* NaAsCO in R-3: GGA-PBEsol bulk elastic modulus 29 GPa
* Rb6OTe2 in Fm-3m: GGA-PBEsol bulk elastic modulus 13 GPa
* ScCu4Au in F-43m: GGA-PBEsol bulk elastic modulus 150 GPa
* La3YAl4S12 in Pm: MACE-MPA-0 (machine-learned potential) bulk elastic modulus 77 GPa
* Th3S3H3IBr2 in Cm: SevenNet-0+D3(BJ) (machine-learned potential) (remark: doubtful: it relaxed to a cell whose proportions differ from the given one's by over 8%) bulk elastic modulus 47 GPa
* YAgAl in P-6m2: GGA-PBEsol bulk elastic modulus 81 GPa
* CdHg4S5 in Imm2: PET-OMat-S (machine-learned potential) bulk elastic modulus 49 GPa
* Hg4Se3Te in P3m1: PET-MAD-S 1.6 (machine-learned potential) bulk elastic modulus 44 GPa